r2SCAN run on MgP6N12H4 [Cmce] finished: highest phonon frequency ω_max = 3413 cm⁻¹, highest LO phonon frequency at Γ = 3395 cm⁻¹, average phonon frequency ⟨ω⟩ = 804 cm⁻¹, T_D derived from the average phonon frequency = 1543 K, width of the widest forbidden frequency range between phonon bands = 1981 cm⁻¹, zero-point vibrational energy = 149.6 meV/atom
r2SCAN+rVV10 run on YPaSe4 [C2/m] finished: highest phonon frequency ω_max = 238 cm⁻¹, highest LO phonon frequency at Γ = 238 cm⁻¹, average phonon frequency ⟨ω⟩ = 134 cm⁻¹, T_D derived from the average phonon frequency = 257 K, width of the widest forbidden frequency range between phonon bands = 0 cm⁻¹, zero-point vibrational energy = 24.9 meV/atom
r2SCAN run on Na4BiPu3S8 [R-3m] finished: highest phonon frequency ω_max = 280 cm⁻¹, highest LO phonon frequency at Γ = 280 cm⁻¹, average phonon frequency ⟨ω⟩ = 159 cm⁻¹, T_D derived from the average phonon frequency = 304 K, width of the widest forbidden frequency range between phonon bands = 0 cm⁻¹, zero-point vibrational energy = 29.5 meV/atom
r2SCAN+rVV10 run on PtO2(O2) [C2/m] finished: highest phonon frequency ω_max = 1610 cm⁻¹, average phonon frequency ⟨ω⟩ = 392 cm⁻¹, T_D derived from the average phonon frequency = 753 K, width of the widest forbidden frequency range between phonon bands = 938 cm⁻¹, zero-point vibrational energy = 73.0 meV/atom, isochoric specific heat capacity (298 K) = 0.358 J/(g K)
r2SCAN run on Y3InO [Pm-3m] finished: highest phonon frequency ω_max = 386 cm⁻¹, average phonon frequency ⟨ω⟩ = 172 cm⁻¹, T_D derived from the average phonon frequency = 331 K, width of the widest forbidden frequency range between phonon bands = 107 cm⁻¹, zero-point vibrational energy = 32.1 meV/atom, isochoric specific heat capacity (298 K) = 0.292 J/(g K)
r2SCAN run on Mn2VSe4 [C2/m] finished: highest phonon frequency ω_max = 243 cm⁻¹, average phonon frequency ⟨ω⟩ = 148 cm⁻¹, T_D derived from the average phonon frequency = 283 K, width of the widest forbidden frequency range between phonon bands = 0 cm⁻¹, zero-point vibrational energy = 27.4 meV/atom, isochoric specific heat capacity (298 K) = 0.349 J/(g K)
r2SCAN run on MgCdS2 [P-4m2] finished: highest phonon frequency ω_max = 405 cm⁻¹, highest LO phonon frequency at Γ = 405 cm⁻¹, average phonon frequency ⟨ω⟩ = 211 cm⁻¹, T_D derived from the average phonon frequency = 404 K, width of the widest forbidden frequency range between phonon bands = 13 cm⁻¹, zero-point vibrational energy = 39.2 meV/atom
r2SCAN run on potassium orthogermanate [P-1] finished: highest phonon frequency ω_max = 733 cm⁻¹, highest LO phonon frequency at Γ = 733 cm⁻¹, average phonon frequency ⟨ω⟩ = 259 cm⁻¹, T_D derived from the average phonon frequency = 496 K, width of the widest forbidden frequency range between phonon bands = 230 cm⁻¹, zero-point vibrational energy = 48.1 meV/atom
r2SCAN+rVV10 run on Mo2SeS3 [P-6m2] finished: highest phonon frequency ω_max = 468 cm⁻¹, average phonon frequency ⟨ω⟩ = 272 cm⁻¹, T_D derived from the average phonon frequency = 522 K, width of the widest forbidden frequency range between phonon bands = 34 cm⁻¹, zero-point vibrational energy = 50.6 meV/atom, isochoric specific heat capacity (298 K) = 0.349 J/(g K)
r2SCAN+U run on Cr2MoSiO6 [P1] finished: highest phonon frequency ω_max = 788 cm⁻¹, highest LO phonon frequency at Γ = 788 cm⁻¹, average phonon frequency ⟨ω⟩ = 422 cm⁻¹, T_D derived from the average phonon frequency = 809 K, width of the widest forbidden frequency range between phonon bands = 0 cm⁻¹, zero-point vibrational energy = 78.5 meV/atom
r2SCAN+rVV10 run on dicesium cadmium tetrabromide [Pnma] finished: highest phonon frequency ω_max = 210 cm⁻¹, highest LO phonon frequency at Γ = 210 cm⁻¹, average phonon frequency ⟨ω⟩ = 76 cm⁻¹, T_D derived from the average phonon frequency = 146 K, width of the widest forbidden frequency range between phonon bands = 68 cm⁻¹, zero-point vibrational energy = 14.2 meV/atom
r2SCAN+rVV10 run on CaLa2Te4 [I-42d] finished: highest phonon frequency ω_max = 190 cm⁻¹, highest LO phonon frequency at Γ = 190 cm⁻¹, average phonon frequency ⟨ω⟩ = 102 cm⁻¹, T_D derived from the average phonon frequency = 195 K, width of the widest forbidden frequency range between phonon bands = 0 cm⁻¹, zero-point vibrational energy = 18.9 meV/atom
r2SCAN run on Y2GaSbO7 [Imma] finished: highest phonon frequency ω_max = 797 cm⁻¹, average phonon frequency ⟨ω⟩ = 361 cm⁻¹, T_D derived from the average phonon frequency = 693 K, width of the widest forbidden frequency range between phonon bands = 10 cm⁻¹, zero-point vibrational energy = 67.1 meV/atom, isochoric specific heat capacity (298 K) = 0.435 J/(g K)
r2SCAN run on diamond cubic tin finished: highest phonon frequency ω_max = 189 cm⁻¹, average phonon frequency ⟨ω⟩ = 121 cm⁻¹, T_D derived from the average phonon frequency = 233 K, width of the widest forbidden frequency range between phonon bands = 0 cm⁻¹, zero-point vibrational energy = 22.5 meV/atom, isochoric specific heat capacity (298 K) = 0.203 J/(g K) [experiment: Debye temperature = 210 K (gray, calorimetric, low-temperature limit)]
r2SCAN run on YbRu2P2 [I4/mmm] finished: highest phonon frequency ω_max = 408 cm⁻¹, average phonon frequency ⟨ω⟩ = 227 cm⁻¹, T_D derived from the average phonon frequency = 436 K, width of the widest forbidden frequency range between phonon bands = 72 cm⁻¹, zero-point vibrational energy = 42.3 meV/atom, isochoric specific heat capacity (298 K) = 0.254 J/(g K)
r2SCAN+U run on MgInCrO4 [P4122] finished: highest phonon frequency ω_max = 715 cm⁻¹, average phonon frequency ⟨ω⟩ = 386 cm⁻¹, T_D derived from the average phonon frequency = 741 K, width of the widest forbidden frequency range between phonon bands = 26 cm⁻¹, zero-point vibrational energy = 71.8 meV/atom, isochoric specific heat capacity (298 K) = 0.506 J/(g K)